## orthorhombic MnCo3Ga2 (space group Cmmm)
HSE06 hybrid DFT results
largest spin moment on one atom: 3.618 μB

## trigonal RbTlLiMnH6 (space group P3m1)
r2SCAN+SOC results
largest spin moment on one atom: 2.108 μB
largest orbital moment on one atom, in size: 0.018 μB

## (100)-oriented trirutile NiTa2O6 surface, 4.7 Å thick layer
r2SCAN meta-GGA results
largest spin moment on one atom: 1.667 μB

## (11-20)-oriented rhombohedral RbCrSe2 surface (space group R-3m), 7.6 Å thick layer
r2SCAN meta-GGA results
largest spin moment on one atom: 3.210 μB

## rhombohedral GdLaO2 (space group R-3m)
HSE06 hybrid DFT results
largest spin moment on one atom: 6.875 μB

## Ba2La2NiTe2O12 (space group R-3)
BEEF-vdW results
largest spin moment on one atom: 1.573 μB

## orthorhombic KLa2MnO5 (space group Immm)
HSE06 hybrid DFT results
largest spin moment on one atom: 3.445 μB

## (100)-oriented tetragonal Pb2FeTaO6 surface (space group I4/m), 5.6 Å thick layer
LDA+U+SOC results
remark: not the ground state
largest spin moment on one atom: 4.169 μB
largest orbital moment on one atom, in size: 0.021 μB